formula, symmetry, system, functional, remark, result, measured
monoclinic ordered ZrSe0.5Te1.5, Pm, -, vdW-DF-cx, -, computed electronic band gap 0.00 eV, -
tetragonal ZnZr5, P4/mmm, -, r2SCAN+SOC, -, enthalpy of formation -0.07 eV/atom, -
AgW6, -, "(110)-oriented slab, thickness ≈ 8 Å, indexed as {521} in the underlying cubic cell", HSE06 hybrid DFT, doubtful: this k-mesh is coarse for a metal, work function 3.95 eV, -
(001)-oriented cubic thallium astatide surface, Fm-3m, thickness t = 10.5 Å, HSE06 hybrid DFT, -, avg. NN distance r_NN 3.527 angstrom; slab thickness between the outermost nuclei 7.123 angstrom; minimum atomic pair distance r_min 3.492 angstrom, -
(100)-oriented tetragonal La2MgSiO6 surface, I4/m, thickness t = 5.4 Å, optPBE-vdW, -, ionization potential 5.80 eV, -
(10-11)-oriented trigonal RaAs2O6 surface, P-31m, thickness t = 13.9 Å, DFT (PBEsol), -, γ_surf 0.52 J/m2, -
ZnInNO, Pca21, "(100) surface, 11.7 Å film", MACE-MPA-0 (machine-learned potential), -, γ_surf 1.06 J/m2, -
(10-11)-oriented rhombohedral potassium calcium bromide surface, R-3, thickness t = 12.5 Å, PET-OMat-S+D3(BJ) (machine-learned potential), -, γ_surf 0.31 J/m2, -
CaCuAs, P-6m2, "neutral O interstitial, 24-atom cell", TASK, -, electronic DOS in a window of about ±0.4 eV centered on the Fermi energy 0.195 states/eV per atom, -
rhombohedral AgCu2Ti3S8, R-3m, -, r2SCAN meta-GGA, -, K_0 89 GPa, -
BaAgSb, -, "(100) film, about 7 Å thick (on the ordered crystal's own axes), with Au for the outermost Ag", HISS, doubtful: this k-mesh is coarse for a metal, work function 3.38 eV, -
(010)-oriented monoclinic CuLa2Si2 surface, C2/m, thickness t = 8.4 Å, r2SCAN meta-GGA, -, work function 3.07 eV, -
monoclinic BiLa6SbO6, Cm, -, HSE06 hybrid DFT, -, computed electronic band gap 1.16 eV, -
monoclinic Ga3Al3S6TeSe2, Cm, -, DFT (PBEsol), -, directionally averaged hole effective mass (harmonic mean) 0.709 m_e; mixing energy relative to AlGaS2Se and AlGaS2Te in the Cm structure 1.26 meV/atom, -
TlNiO3, Pnma, "(100) surface, 10.6 Å film", DFT (PBEsol), doubtful, γ_surf 1.02 J/m2, -
(110)-oriented monoclinic GaFe5 surface, C2/m, thickness t = 10.4 Å, DFT (PBEsol), -, net magnetization 1.94 μB per atom, -
(100)-oriented monoclinic Nb3Ti7 surface, C2/m, thickness t = 13.0 Å, HSE06 hybrid DFT, -, computed electronic band gap 0.00 eV, "bulk Nb3Ti7 (phase not stated): band gap = 0 eV (a metal, no gap)"
rhombohedral BiSbSeTe2, R3m, "isolated sheet, 3-layer", rev-vdW-DF2, doubtful, ionization potential 5.56 eV, -
trigonal GaRbPH, P3m1, -, MS1, -, conduction-band effective mass 0.16 m_e, -
(11-20)-oriented hexagonal ZrSc3 surface, P-6m2, thickness t = 6.5 Å, r2SCAN meta-GGA, -, work function 3.12 eV, -
trigonal Ga5IrSc3, P31m, "V_{Ga}[0] (12-fold site), relative to the pure elements, supercell of 27 atoms", r2SCAN+SOC, doubtful: it includes the strain energy of another functional's geometry, defect formation energy 2.61 eV, -
(001)-oriented orthorhombic Zn2AuCa surface, Cmcm, thickness t = 10.2 Å, BEEF-vdW, doubtful: it includes the strain energy of another functional's geometry, γ_surf 0.80 J/m2, -
monoclinic ordered MoS1.25Se0.5Te0.25, Pm, "isolated sheet, 2-layer", HSE06+D3, -, computed electronic band gap 1.58 eV, -
SrS2O6, R3, "sheet, 3 layers", rVV10, doubtful, ionization potential 8.04 eV, -
Ca2Pt3CuAl4, P-4m2, "neutral Al-on-Pt antisite (4-fold site), 30-atom cell", DFT (PBEsol), doubtful: it relaxed to a cell whose proportions differ from the given one's by over 8%, electronic DOS in a window of about ±0.4 eV centered on the Fermi energy 0.471 states/eV per atom, -
(11-20)-oriented rhombohedral Sn2AsTe surface, R-3m, thickness t = 4.2 Å, r2SCAN meta-GGA, -, γ_surf 0.23 J/m2, -
(11-20)-oriented trigonal AgRh2Sr6 surface, P-31m, thickness t = 11.0 Å, SevenNet-0 (machine-learned potential), -, γ_surf 0.35 J/m2, -
rhombohedral Ni3PtO6, R3, "Pt_{Ni}[0] (site 1 of 3), 40-atom simulation cell", r2SCAN meta-GGA, -, average outward relaxation of the first-neighbor shell around the defect 0.092 angstrom; largest displacement of a host atom 0.112 angstrom, -
(010)-oriented orthorhombic Mo3Nb2Ti surface, Amm2, thickness t = 4.6 Å, HISS+SOC, -, electronic DOS in a window of about ±0.2 eV centered on the Fermi energy 0.924 states/eV per atom, -
thortveitite-type lutetium pyrosilicate, -, "vanadium on the Si site, site fraction 1/6", HLE16, -, total spin moment m_s of the cell 0.999 μ_B; largest atomic spin magnetic moment 1.165 μ_B, -
tetragonal SnV2, I4/mmm, -, r2SCAN meta-GGA, -, volume per atom 15.7 A^3/atom, -
NiAs-type scandium monotelluride, -, "Sn_{Sc}, site fraction 1/24", PET-OMAD-S (machine-learned potential), -, energy of substitution 2.59 eV, -